First-principles data

Task: estimate the PBEsol+D3(BJ) result for the (100) surface of Cu2 I3 Rb1 in Pnma (t_film = 13.9 Å).
Answer: ionization energy 4.5 eV

Task: estimate the HSE06 hybrid DFT result for neutral Al_As in Al3 As1 Sb2 in P63mc (48-site supercell) (remark: doubtful: the moment doesn't fit the electron count, so bands are partly filled on this k-mesh).
Answer: calculated widest gap near the Fermi level 0.310 eV, calculated gap between filled and empty levels 0.000 eV, net spin moment of the cell 1 μB and largest spin moment on one atom 0.087 μB

Task: estimate the r2SCAN meta-GGA result for In_Zr in SrZrO3 (strontium zirconate) in Pnma (1 of 8 replaced).
Answer: calculated widest gap near the Fermi level 4.234 eV and calculated gap between filled and empty levels 0.000 eV

Task: estimate the r2SCAN meta-GGA result for Cr1 Rh2 Sn1 in P4/mmm.
Answer: lattice constant a 4.162 Å and lattice constant c 3.540 Å

Q: What does r2SCAN meta-GGA give for Pb_Bi in Bi1 Cr1 S3 in P-1 (1 of 6 replaced) (remark: doubtful: it includes the strain energy of another functional's geometry)?
A: The substitution energy is -0.1 eV.

Task: estimate the SCAN+rVV10 result for a sheet of ScSe2 in P-1 (2 layers).
Answer: ionization energy 6.4 eV

Task: estimate the HSE06 hybrid DFT result for As3 Cs1 Rb1 in Fmmm.
Answer: hole mass (harmonic mean over directions) 0.556 m_e

Q: What does MACE-MPA-0 (machine-learned potential) give for Ag3 Au1 Ti4 Zn8 in I4/mmm?
A: The bulk modulus is 104 GPa.

Task: estimate the PET-MAD-S 1.6 (machine-learned potential) result for the (010) surface of TiRu3P2 in Pmc21 (13.6 Å film).
Answer: surface energy 2.4 J/m2

Q: What does DFT-LDA give for neutral Nb_W in N3 Nb1 Ti1 W1 in P3m1 (24-atom cell, μ_i = μ_i(pure element)) (remark: doubtful: it includes the strain energy of another functional's geometry)?
A: The formation energy is -1.9 eV.

Task: estimate the r2SCAN+SOC result for Pt2 Sc3 Sn3 in P31m.
Answer: density of states within about 0.4 eV of the Fermi level 0.427 states/eV per atom

Q: What does r2SCAN meta-GGA give for Ga_Cd (site 4 of 4) in Cd2 Mg1 S3 in P3m1 (1 of 12 replaced) (remark: doubtful)?
A: The substitution energy is 1.1 eV.

Q: What does r2SCAN meta-GGA give for Ir_Si in hexagonal molybdenum disilicide (1 of 18 replaced)?
A: The substitution energy is 1.5 eV.

Task: estimate the r2SCAN+SOC result for neutral Ar_i in Ga1 Mg1 Zn1 in C2/m (24-atom cell, μ_i = μ_i(pure element)) (remark: doubtful: it includes the strain energy of another functional's geometry).
Answer: formation energy 4.3 eV

Task: estimate the MACE-MPA-0+D3(BJ) (machine-learned potential) result for Bi5 S2 Sb1 Te7 in Cm.
Answer: lowest optical phonon at the zone centre (negative if imaginary) 36.50 cm⁻¹

Q: What does HISS give for the (101) surface of CdO in I4/m (10.4 Å film)?
A: The ionization energy is 6.9 eV.